| Crystal | Symmetry | Functional | B0 [GPa] |
|---|---|---|---|
| BaAlSiH | P3m1 | DFT-r2SCAN | 53 |
| LaB2C | R-3m | DFT-r2SCAN | 142 |
| ZrMoN (zirconium molybdenum nitride) | P4/nmm | DFT-r2SCAN | 257 |
| Sr4Nb3O10 (strontium niobium oxide) | I4/mmm | DFT-r2SCAN | 164 |
| La3Ni2In3 | P-62m | DFT-r2SCAN | 64 |
| FeBeB (iron beryllium boride) | Cmcm | DFT-r2SCAN | 187 |
| V2Si2O7 | P-1 | r2SCAN+U | 175 |
| strontium tellurite (SrTeO3) | P2_1/c | DFT-r2SCAN | 48 |